According to SCAN, GaBSb2 (R3m, #160) (cell parameters taken from InBSb2) has a density of states within about 0.2 eV of the Fermi energy of 0.099 states/eV per atom.

At the r2SCAN meta-GGA level, MnFe4PdPt2 (Pmmm, #47) shows a density of states within about 0.2 eV of the Fermi energy of 0.457 states/eV per atom, a DOS spin polarization near E_F of -31.23 % and a largest atomic spin magnetic moment of 3.805 μ_B.

At the MS0 level, Cs2SrS2O8 (R-3m, #166) shows a computed band gap E_g of 6.52 eV.

At the r2SCAN meta-GGA level, ordered Cd0.5Zn0.5Se (Pna21, #33) shows an E_f of -0.79 eV per atom.

At the HSE06 hybrid DFT level, ZrMo2O8 (P-3m1) (at 4.5 GPa) shows a computed band gap E_g of 4.37 eV.

At the r2SCAN meta-GGA level, MnPtCoAl (F-43m, #216) shows a net spin moment of 1.25 μB per atom.

At the r2SCAN meta-GGA level, In3Al2N3Sb2 (Imm2, #44) shows a R at 589 nm of 23.43 %, a RI at 589 nm of 2.809, an optical constant k at λ = 589 nm of 0.406, a RI at 193 nm of 1.562 and an optical constant k at λ = 193 nm of 1.828.

At the vdW-DF-cx level, HfNb3N4 (C2/m, #12) shows a density of states within about 0.2 eV of the Fermi energy of 0.385 states/eV per atom.